Computed values

Crystal, System, Method, Remark, Initial-state In 1s core-level shift (CLS) from the mean In binding energy in the defect-free film [eV], Defect-induced initial-state shift in the In 1s binding energy of the same atom [eV]
underdense amorphous InGaZnO4 of density 5.24 g/cm³, "In atom (bonded to 5 O; 3.80 Å from the defect) at an O vacancy (charge 0; the missing O was bonded to 2 In, 1 Ga and 1 Zn; nearest metals Ga at 1.6 Å, Zn at 1.7 Å, In at 2.5 Å, In at 3.2 Å and Ga at 3.8 Å)", DFT (r2SCAN), not checked against measurements; a learned potential made the glass; with the core hole its sign may differ, -0.67, -0.07